Simulation summary

Task: estimate the DD-r²SCAN result for a carbon-for-oxygen substitution neighboring a carbon-for-oxygen substitution (CO–CO) in bixbyite indium(III) oxide (Ia-3, no. 206) (ground-state configuration in each charge state) (remark: not checked against measurements).
Answer: (4+/2+) level relative to the valence band maximum 1.78 eV, ∂(ε(+4/+2) − E_VBM)/∂P -35 meV/GPa and pressure coefficient of the energy separation from the (+4/+2) level up to the CBM 71 meV/GPa

Q: What does LAK on r²SCAN geometries give for a Ga atom (neighbours O at 1.79, 1.85, 1.89 and 1.92 Å; nearest metal Zn at 2.82 Å; 4.07 Å from the defect) at an O vacancy holding one H (charge 0; as H on metal; the missing O was bonded to 1 In, 1 Ga and 1 Zn; nearest metals Zn at 1.7 Å, In at 2.0 Å, Ga at 2.4 Å, Ga at 3.4 Å and Ga at 3.6 Å) in amorphous InGaZnO4 quenched at 3 K/ps (remark: not checked against measurements; a learned potential made the glass; the isotropic part lacks core polarization; this form is never the stable one in HSE06)?
A: The ⁶⁹Ga Fermi-contact hyperfine constant is 41.6 MHz, the gallium-69 principal hyperfine value of least magnitude is 39.3 MHz, the intermediate-magnitude principal value of the ⁶⁹Ga hyperfine tensor is 39.6 MHz and the principal ⁶⁹Ga HFCC (largest in magnitude) is 45.8 MHz.

Task: estimate the DFT-r2SCAN result for Ru substituting for Al at the (211) twin boundary in θ-CuAl2 (one solute atom per 0.74 nm²) (remark: not checked against measurements).
Answer: free-surface minus interface segregation energy per solute atom (Rice-Wang, negative = embrittling), with the solute at its as-cleaved surface site 1.50 eV, work of separation with solute minus that without, per area (solute not moved to another surface site after cleavage) 0.33 J/m^2 and surface segregation energy from a substitutional site in bulk CuAl2, solute left at its as-cleaved site (negative if bound) 0.38 eV

Task: estimate the transition-state theory on rev-vdW-DF2//r²SCAN+rVV10 result for the reaction Mo(CO)6 → Mo(CO)5* + CO at a full inhibitor layer of butylphosphonic acid (bound by BuPO3H2 + OH* → PC4H10O3* + H2O; 3.4 per nm²) on a-SiO2 with an OH site density of 4.1 sites/nm² (at a gas pressure of 10 Pa, in a 1.45 nm² simulation cell) (remark: not checked against measurements; from a constrained structure, not a true saddle; one patch of a glass that a learned potential made; the slab has a lower form; with estimated vibrations).
Answer: log10 of the surface reaction rate constant relative to the adsorbed state, k in s⁻¹, T = 250 °C -12.1

Task: estimate the HSE06 + a hydrogenic model with r²SCAN's band mass result for a lithium-for-indium substitution (LiIn) in indium arsenide (InAs) (remark: spin-orbit coupling matters here, and is left out; this method missed its lab check).
Answer: (0/-) level relative to the valence band maximum 0.02 eV, (0/-) level's depth below the conduction band minimum 0.40 eV, (-/2-) level relative to the valence band maximum 0.09 eV and (-/2-) level's depth below the conduction band minimum 0.33 eV

Q: What does DFT-r2SCAN give for an N vacancy near the interface of SiO2 on polar GaN surfaces (depth 1.3 Å in the GaN, Ga-polar (0001) face against SiO2, interface 1) (remark: one site in one model; a metastable level in HSE06; the defect moves or rebonds away from this site; includes a wider rearrangement of the stack; its rebonding leaves an atom further out short of a bond; the same calculation in HSE06 missed its lab check)?
A: The (+3/+2) charge transition level above the VBM of GaN is 1.46 eV and the (+2/+1) charge transition level above the VBM of GaN is 0.99 eV.

Task: estimate the r²SCAN+rVV10 result for wurtzite Al0.75Sc0.25N with Ca on 4.17% of the cation sites and Si on 4.17% of the cation sites (stress-free, one quasi-random Al32Sc12Si2Ca2N48 cell).
Answer: Ca effective coordination number 4.1, d_mean(Ca), bond length 2.251 Å, N effective coordination number 3.7 and d_mean(N), bond length 1.926 Å

Q: What does HISS + transition-state theory with a kT/h prefactor give for a vacant O site near the interface of (001)-oriented monoclinic HfO2 on amorphous SiO2 (0.2 Å into the monoclinic HfO2 from interface 1, total charge +1, reaction: H in the O vacancy → the vacancy + H on a nearby anion) (remark: one path at one site in one model; a route with other bond changes is lower; an end point may not be fully relaxed; not checked against measurements)?
A: The log10 of the reverse-reaction rate per second with zero-point vibrational energy correction, 125 °C is 5.6 and the log10 of the reverse-reaction rate per second with zero-point vibrational energy correction, 400 °C is 8.8.